First-principles data

* free-standing (010) slab of polar orthorhombic (Pca21) ZrO2 with 6 cation layers, top and bottom surfaces each losing 1 O per 27 Å² cell and gaining 2 Cl per O lost, polar direction c: one-shot HSE06 on r²SCAN+rVV10 orbitals and geometries (remark: not checked against measurements) surface energy (mean of both faces, relative to the crystal and free HCl and H2O at 0 K) 0.93 J/m2, energy relative to the bulk monoclinic (P21/c) phase and free HCl and H2O at 0 K 320.7 meV per cation, energy of the crystal that it was cut from relative to the bulk monoclinic (P21/c) phase 62.4 meV per cation, energy change from the bare film (per O replaced by 2 Cl, taking up HCl and giving off H2O, negative if favorable) -1.375 eV, change in ionisation energy from the bare film (from the bulk band edge, mean of both faces) 1.26 eV
* freestanding (111)-oriented monoclinic Hf0.5Zr0.5O2 (P21/c) thin film with a thickness of 5 cation layers, alternating Hf and Zr planes, -3% biaxial strain, clean surfaces: PBEsol on r²SCAN+rVV10 geometries (remark: not checked against measurements) surface energy (mean of both faces, relative to the equally strained crystal) 1.25 J/m2, energy relative to the bulk monoclinic (P21/c) phase without strain 425.3 meV per cation, energy of the equally strained crystal that it was cut from relative to the bulk monoclinic (P21/c) phase without strain 65.9 meV per cation, magnitude of the difference between its faces' vacuum levels 0.03 eV
* freestanding (-101)-oriented monoclinic HfO2 (P21/c) thin film with a thickness of 8 cation layers, NH groups replacing surface oxygen one for one, 1 per 35 Å² on each face: PBEsol on r²SCAN+rVV10 geometries (remark: not checked against measurements) surface energy (mean of both faces, relative to the crystal and free NH3 and H2O at 0 K) 1.91 J/m2, energy relative to the bulk monoclinic (P21/c) phase and free NH3 and H2O at 0 K 517.2 meV per cation, energy change from the bare film (per O replaced by NH, taking up NH3 and giving off H2O, negative if favorable) 0.900 eV